When the (010) surface of Ag2TeS2Se [Cmc21] (4.2 Å film) is calculated with HSE, the surface energy is 0.07 J/m².

When the (110) surface of Ru2RhPt [P4mm] (7.6 Å film) is calculated with r2SCAN+rVV10 (remark: doubtful: it includes the strain energy of another functional's geometry), the surface energy is 3.12 J/m².

When Ca₂Ag (101) [I4/mcm, tetragonal] (film thickness 12.2 Å) is calculated with HSEsol+SOC (remark: doubtful: it includes the strain energy of another functional's geometry), the surface energy is 0.59 J/m².

When CaRhZn (010) [Pnma, orthorhombic] (film thickness 6.6 Å) is calculated with LDA (remark: doubtful: it includes the strain energy of another functional's geometry), the surface energy is 1.47 J/m².

When the (010) surface of Mg2Cd3Se2Te3 [Imm2] (8.9 Å film) is calculated with PET-MAD-S 1.6+D3(BJ) (machine-learned potential), the surface energy is 0.45 J/m².

We ran HSE on AgPS (100) [Pnma, orthorhombic] (film thickness 5.9 Å) and found that its surface energy is 0.19 J/m².

When La₃In₂ (010) [Immm, orthorhombic] (film thickness 7.4 Å) is calculated with r²SCAN, the surface energy is 0.97 J/m².

We ran GGA-PBEsol on MgHf₂Ni₄Al (10-10) [P-3m1, trigonal] (film thickness 3.6 Å) and found that its surface energy is 2.60 J/m².

When the (110) surface of In2SbTe [P4/mmm] (9.1 Å film) is calculated with MACE-MPA-0 (machine-learned potential), the surface energy is 0.23 J/m².

When La₄YAu₅ (110) [P4/mmm, tetragonal] (film thickness 10.4 Å) is calculated with PET-OMAD-S (machine-learned potential), the surface energy is 0.70 J/m².

We ran r²SCAN on Sc₈Ta (001) [I4/mmm, tetragonal] (film thickness 6.7 Å) and found that its surface energy is 1.31 J/m².

When LiYS₂ (101) [I4₁/amd, tetragonal] (film thickness 9.7 Å) is calculated with HISS (remark: doubtful: it includes the strain energy of another functional's geometry), the surface energy is 0.54 J/m².

When In₂Ga₂BAs₅ (100) [I-4m2, tetragonal] (film thickness 7.9 Å) is calculated with r²SCAN, the surface energy is 0.56 J/m².

We ran GGA-PBEsol on Sr₂Ag₂Ga (100) [C2/c, monoclinic] (film thickness 15.0 Å) and found that its surface energy is 0.62 J/m².

We ran r²SCAN on Hf₂Nb₂CN₂ (010) [Imm2, orthorhombic] (film thickness 8.9 Å) and found that its surface energy is 1.77 J/m².

We ran r²SCAN on the (100) surface of RuCoNi [C2/m] (15.7 Å film) and found that its surface energy is 2.46 J/m².

When the (001) surface of CaV₂O₆ (calcium metavanadate) [C2/c, monoclinic] (film thickness 11.1 Å) is calculated with GGA-PBEsol, the surface energy is 0.56 J/m².

When CoMnS₃ (100) [P2₁/m, monoclinic] (film thickness 11.3 Å) is calculated with MACE-MPA-0 (machine-learned potential), the surface energy is 0.43 J/m².

We ran PET-MAD-S 1.6 (machine-learned potential) on Ca₂Pd₆Sn (0001) [P-3m1, trigonal] (film thickness 6.0 Å) and found that its surface energy is 1.07 J/m².

We ran PBEsol+SOC on the (101) surface of MnAl [P4/mmm] (6.4 Å film) and found that its surface energy is 2.02 J/m².

When Hf₃Au₂CuAl₃ (10-10) [P-62m, hexagonal] (film thickness 11.6 Å) is calculated with optPBE-vdW (remark: doubtful: it includes the strain energy of another functional's geometry), the surface energy is 1.85 J/m².

We ran GGA-PBEsol on the (100) surface of LaCoN3 [P-1] (16.2 Å film) and found that its surface energy is 0.63 J/m².

When the (001) surface of FeB4 [Pnnm] (6.0 Å film) is calculated with r²SCAN (remark: doubtful: it includes the strain energy of another functional's geometry), the surface energy is 2.60 J/m².

When Cs₄ZnAs₂ (11-20) [R-3m, rhombohedral] (film thickness 15.4 Å) is calculated with GGA-PBEsol, the surface energy is 0.24 J/m².